First-principles data

TaNi9Si2 (space group P4/mmm), neutral Si-on-Ni antisite (site 3 of 4), 48-atom cell, from the pure elements / SevenNet-0 (machine-learned potential) / formation energy: -0.47 eV
Zn₄RbP₃ (space group R-3m, No. 166), neutral point defect Vac_P (4-fold site), 32-atom cell, chemical potentials of the pure elements / GAM (remark: doubtful: it includes the strain energy of another functional's geometry) / formation energy: 1.69 eV
Y6NiIn2 (space group P-62m), neutral Y vacancy (14-fold site), 27-atom cell, from the pure elements / DFT-PBEsol / formation energy: 2.08 eV
CdPb₃S₄ (space group Imm2, No. 44), neutral point defect Vac_S (next to 2 Cd and 3 Pb), 24-atom cell, chemical potentials of the pure elements / rVV10 / formation energy: 2.36 eV